Calculated properties

Q: What does MACE-MPA-0+D3(BJ) (machine-learned potential) give for Li2 Nb1 O6 Ta1 (space group R3) (ordering with R3 symmetry, 12% of pairs unlike)?
A: The E − E(R3 order, 25% unlike pairs) is 132.3 meV per atom.

Q: What does LDA give for Al1 Ga1 In2 S6 (space group R3) (ordering with R3 symmetry, 88% of pairs unlike) (remark: doubtful: it includes the strain energy of another functional's geometry)?
A: The E − E(R3 order, 25% unlike pairs) is 15.16 meV per atom.